Computed values

We ran r2SCAN+rVV10 on a shorted capacitor of tetragonal (P4mm) BaTiO3 (001) between RuO2-ended SrRuO3(001) electrodes (17 cation planes thick, ending in BaO, cubic perovskite SrRuO3 strained to fit the film, abrupt single-domain model, planes counted from the interface that the polarization points away from) (remark: not checked against measurements) and found that its mean net Bader charge on the cations of cation layer 13 is 1.56 e, its mean net Bader charge on the cations of cation layer 14 is 2.30 e, its mean net Bader charge on the cations of cation layer 15 is 1.56 e, its mean net Bader charge on the cations of cation layer 16 is 2.29 e and its mean net Bader charge on the cations of cation layer 17 is 1.56 e. We ran transition-state theory on r2SCAN+rVV10 on the reaction O-H* + SiH3Cl → O-SiH3* + HCl on a-Al2O3 (7.2 OH/nm²) (A = 1.11 nm², P = 10 Pa) (remark: this method missed its lab check on sticking probabilities; a higher saddle may lie on the way; one patch of a glass that a learned potential made; other bonds change too; the saddle may be that of another motion; the slab has a lower form) and found that its decadic logarithm of the reverse reaction rate constant, k in s⁻¹, at 250 °C is 7.2 and its log10 of the reactive uptake coefficient at 250 °C is -1.8. We ran rev-vdW-DF2 on SiMe3(NHSiMe3) adsorbed on bare θ-TaN(0001), ending in Ta (coverage 1.12 per nm², reacted: split into Si2C5H16N (on Ta), CH2 (on Ta) and H (on Ta), 1 Si-C and 1 C-H bonds opened) (remark: the same calculation in r2SCAN+rVV10 missed its lab check; the surface is metastable, as it has a lower form; other products may be lower) and found that its reaction energy for chemisorption from the gas, with reaction at the surface (negative = exothermic) is -4.31 eV. When an Al atom (bonded to 4 O at 1.76 to 1.79 Å; 5.3 Å into the amorphous Al2O3 from the electrode's outer plane) in a stack of amorphous Al2O3 between W(110) electrodes is calculated with DFT-r2SCAN (remark: one small model of the interface; the stack has a lower, rebuilt form), the ground-state Bader charge of Al is 2.58 e and the electron gain on the core-hole atom in bands within about 1 eV of the Fermi level is 0.01. We ran optB88-vdW//r2SCAN+rVV10 on the reaction Mo(NtBu)2(NMe2)2 → Mo(NtBu)(NMe2)2* + NtBu* (Mo(NtBu)2(NMe2)2 = bis(tert-butylimido)bis(dimethylamido)molybdenum) at a full inhibitor layer of aniline (bound by aniline → C6H6N* + ½ H2; 2.0 per nm²) on bare W(110) (1.48 nm² cell) (remark: not checked against measurements; an unconfirmed saddle) and found that its transition-state level, with the zero of energy at the separated reactants is 1.27 eV, its E_TS − E_IS, with the adsorbed state as initial state (IS) is 2.54 eV and its transition-state energy difference between the inhibited and uninhibited surfaces (inhibited − uninhibited, each at its best site) is 5.76 eV. When the surface reaction SiClOH_ads → OH_ads + SiCl_ads on Mo3Si(110), Si termination is calculated with harmonic transition-state theory on optB88-vdW//rev-vdW-DF2 (remark: the same calculation in rev-vdW-DF2 missed its lab check on barriers), the log₁₀ of the forward rate constant k_f (s⁻¹) at 200 °C is 8.3, the log₁₀ of the forward rate constant k_f (s⁻¹) at 300 °C is 9.1, the log₁₀ of the forward rate constant k_f (s⁻¹) at 400 °C is 9.7 and the 300 °C reverse rate constant per site at unit coverages, log10(k/s⁻¹) is 10.0. When an isolated pair of neutral Be and S atoms (lowest electronic state found, positive if the S end is positive) is calculated with scalar-relativistic r2SCAN, the dipole moment at R = 0.3 Å is -1.30 D, the dipole moment at R = 0.35 Å is -0.84 D, the dipole moment at R = 0.4 Å is -0.43 D, the dipole moment at R = 0.45 Å is -0.08 D, the dipole moment at R = 0.5 Å is 0.23 D and the dipole moment at R = 0.6 Å is 0.66 D. When CHNH2* on Co/Si-terminated CoSi2(110) is calculated with rev-vdW-DF2 (remark: this method missed its lab check), the formation energy E_f with respect to gaseous CH4, NH3 and H2 is 0.77 eV. When NH adlayer on the Al/Rh-terminated RhAl(110) surface (simulation cell of 1.01 nm² in the surface plane) is calculated with rev-vdW-DF2 (remark: not checked against measurements; the surface itself rearranges; may be far too high, as forms that rebuild the surface were set aside), the mean formation energy per adsorbate at 13.8 per nm², against NH3(g) and H2(g) is 0.45 eV. When Cu on the Ga site in CuAu-I ordered In0.5Ga0.5As (In and Ga in alternate (001) planes (the real alloy is mostly random), charge -2, atom: Ga with 4 As at 2.43 to 2.50 Å, 4.1 Å from the defect) is calculated with r2SCAN ΔSCF (remark: such values missed their lab check, which had only other elements; one k-point can split like atoms by about 0.3 eV), the Ga 2p core-electron binding energy shift (ΔCEBE) relative to the pristine lattice is -0.53 eV, the initial-state Ga 2p binding-energy shift with respect to the pristine crystal is -0.51 eV and the final-state contribution to the Ga 2p core-level shift relative to the perfect crystal is -0.02 eV. We ran DFT-HSE06 on vanadium on the Si site in 3C-SiC (each chemical potential set to the energy per atom of the pure element) (remark: a lower state may be missing; a hybrid suits this metal reservoir poorly; not checked against measurements) and found that its ΔH_f (E_F = E_VBM + E_g/2) is 1.71 eV, its lowest-formation-energy charge state at midgap is 1 e, its formation energy in the +1 charge state with the Fermi level at the valence band maximum is 0.60 eV, its formation energy in the 0 charge state with the Fermi level at the valence band maximum is 1.80 eV and its formation energy in the -1 charge state with the Fermi level at the valence band maximum is 3.86 eV. We ran PW6B95-D3(BJ)//ωB97X-D3(BJ) on the gas-phase ligand exchange Cu(Me-amd) + BH3 → CuH + BH2N(C(CH3)(NCH3))(CH3) (Me-amd: N,N'-dimethylacetamidinate) (remark: not checked against measurements) and found that its H(TS) − ΣH(isolated starting reactants) at 298 K for step 2 of 2 on the singlet path is -227.1 kJ/mol. We ran r2SCAN on r2SCAN+rVV10 cells on amorphous SiBCN with 8% H (remark: the glass is a bond-switching model) and found that its static dielectric constant is 6.78 and its electronic dielectric constant is 3.76. When Cl on the As site in InAs (charge state +2) is calculated with DFT-r2SCAN, the d_Cl–In (4 nearest In) is 2.94 Å. We ran RPBE//rev-vdW-DF2 on AlCl4* dissociation to AlCl3* + Cl* on the IrAl(110) surface exposing both Al and Ir (remark: an earlier saddle may be higher) and found that its reaction barrier measured from the adsorbed reactant is 0.48 eV. We ran RPBE on r2SCAN+rVV10 geometries on one Cu atom on suspended single-layer 1H-MoS2 with two adjacent S2 double vacancies, each an empty column (remark: the same calculation in r2SCAN+rVV10 missed its lab check; a lower state that displaces an atom of the sheet isn't counted) and found that its binding energy at the global-minimum site with respect to the free atom, positive if bound is 2.45 eV and its ΔE_min (ref. adatom on pristine sheet) is -1.68 eV. When (Ca, Hf) co-doped layered hexagonal GaN with 8.33% Ca and 8.33% Hf on the cation sites, layers held flat (fully relaxed, single Ga40Ca4Hf4N48 SQS) is calculated with r2SCAN+rVV10, the Bader charge of Ga (average) is 1.68 e, the Bader charge of Ca (average) is 1.42 e, the Bader charge of Hf (average) is 2.38 e and the Bader charge of N (average) is -1.71 e. When the reaction AsH3 → AsH2* + H* (opening one of the surface's Si-Si bonds) on 2×1-reconstructed Si(100) with both atoms of each dimer terminated by one Cl apiece (A = 1.18 nm², P = 10 Pa) is calculated with transition-state theory on HSE06-D3(BJ)//r2SCAN+rVV10 (remark: r2SCAN+rVV10 missed its lab check on sticking probabilities; with estimated vibrations), the log10 of the forward rate constant from the adsorbed state (s⁻¹) at 250 °C is -7.5. When an isolated neutral V–Y atom pair (energies in the center-of-mass system, collision at zero impact parameter, lowest state found) is calculated with scalar-relativistic r2SCAN (remark: not checked against measurements; r2SCAN's free V atom has a configuration that isn't the lowest in CCSD(T)), the minimum internuclear distance at a collision energy of 1 eV is 1.782 Å, the minimum internuclear distance at a collision energy of 3 eV is 1.668 Å, the minimum internuclear distance at a collision energy of 10 eV is 1.487 Å, the minimum internuclear distance at a collision energy of 30 eV is 1.283 Å, the minimum internuclear distance at a collision energy of 100 eV is 1.032 Å and the minimum internuclear distance at a collision energy of 300 eV is 0.805 Å. When gaseous AlMe(SMe) (name: (methanethiolato)(methyl)aluminium) is calculated with r2SCAN-D4//ωB97X-D3(BJ) (remark: not checked against measurements), the vertical ionization energy is 7.37 eV, the adiabatic ionization energy is 6.61 eV, the EA_v is 0.83 eV, the EA_adiab is 1.22 eV and the vertical detachment energy (VDE) of the anion is 1.49 eV. When the reaction Ir(MeCp)(chd)* + O* → Ir(cyclo[CH2CHCHCHCHCH])(MeCp)* + OH* on Ir(211) (chd: 1,3-cyclohexadiene) is calculated with optB88-vdW//rev-vdW-DF2 (remark: this method puts whole depositions too far uphill; a pose with a barely broken bond is lower), the ΔE_rxn (species adsorbed separately) is -0.91 eV. When halite-type Al0.67Sc0.33N with lutetium replacing 4.17% of the host cations (fully relaxed, single Al30Sc16Lu2N48 SQS) is calculated with r2SCAN+rVV10 (remark: the same calculation in HSE06 missed its lab check), the calculated energy band gap (counting any defect levels) is 1.44 eV. We ran PBE0-D3(BJ)//ωB97X-D3(BJ) on the Ge(OH) + F⁻ channel of DEA to gaseous GeF(OH) (remark: not checked against measurements) and found that its 0 K thermochemical limit for the reaction is 2.31 eV. When the gas-phase dissociation InCl2(NMe3) → InCl(NMe3) + Cl is calculated with r2SCAN-D4//ωB97X-D3(BJ) (remark: not checked against measurements), the bond dissociation energy (BDE) at 0 K is 2.57 eV. When an O atom (bonded to 2 In and 2 Ga; 2.66 Å from the defect) at interstitial H (charge -1; as H on metal; nearest metals Ga at 1.7 Å, In at 2.3 Å, Ga at 2.5 Å, In at 2.8 Å and In at 3.1 Å) in amorphous indium-gallium oxide (1:5 In:Ga) is calculated with LAK on r2SCAN geometries (remark: such values missed their lab check; a learned potential made the glass; usually not the lowest form at this charge), the ¹⁷O quadrupolar coupling constant C_Q is -2.19 MHz. When the reaction Si(GeH3)2(OH)-H + F⁻ (Si-H cleavage, aqueous, SiGe cluster model) (3 additional explicit water molecules, 1 M etchant, associative mechanism) is calculated with PBE0-D3(BJ)/SMD//B3LYP-D4 (remark: this method missed its lab check; in ωB97M-V/SMD it lies below a neighboring minimum, so is no barrier from that side), the Gibbs free energy of TS3 (2 H transfers) relative to the separated reactants at 25 °C is 79.4 kJ/mol. We ran ωB97M-V//ωB97X-D3(BJ) on the gas-phase dissociation SiMe2(NEtMe) → SiMe2 + NEtMe (remark: not checked against measurements) and found that its bond dissociation energy (BDE) at 0 K is 2.74 eV. We ran ωB97M-V//ωB97X-D3(BJ) on the dipolar dissociation (DD) channel e⁻ + AsH3 → H⁻ + [AsH2]⁺ + e⁻ (gas phase) (remark: not checked against measurements) and found that its 0 K thermochemical limit for the reaction is 11.64 eV. When a Zn atom (neighbours O at 1.97, 2.01, 2.03 and 2.10 Å; H at 1.83 Å; nearest metal Zn at 2.85 Å; 1.83 Å from the defect) at interstitial H (charge -1; as H on metal; nearest metals Zn at 1.8 Å, In at 1.9 Å, Zn at 2.4 Å, In at 3.3 Å and Zn at 3.4 Å) in a-In–Ga–Zn–O with cation ratio In:Ga:Zn = 2:1:2 is calculated with LAK ΔSCF on r2SCAN geometries (remark: not checked against measurements; a learned potential made the glass; usually not the lowest form at this charge; without the cell's charged background, about 0.2 eV higher per unit of positive charge), the E_B(Zn 2p) − ⟨E_B(Zn 2p, defect-free film)⟩ is -0.75 eV. When the electron-attachment-induced fragmentation of vapor-phase ZrHF3 into ZrHF2⁻ and neutral F is calculated with CCSD(T)//ωB97X-D3(BJ) (remark: not checked against measurements), the 0 K thermochemical limit for the reaction is 5.95 eV. We ran DFT-PBEsol on randomly placed interstitial H atoms in RuAl (Pm-3m) (6.1 per 100 lattice sites) and found that its closest H···H contact is 1.85 Å, its shortest H–Al distance is 1.83 Å, its shortest H–Ru distance is 1.66 Å, its closest Al···Al contact is 2.84 Å, its shortest Al–Ru distance is 2.48 Å and its closest Ru···Ru contact is 2.88 Å. We ran scalar-relativistic ωB97M-V on an isolated pair of neutral Cu and Hf atoms (lowest electronic state found, relative to the separate atoms) (remark: not checked against measurements; lacks spin-orbit coupling, which matters here) and found that its V(r = 1 Å) is 142.2 eV, its V(r = 1.1 Å) is 87.08 eV, its V(r = 1.2 Å) is 53.65 eV, its V(r = 1.3 Å) is 33.24 eV, its V(r = 1.4 Å) is 20.62 eV and its V(r = 1.5 Å) is 12.78 eV.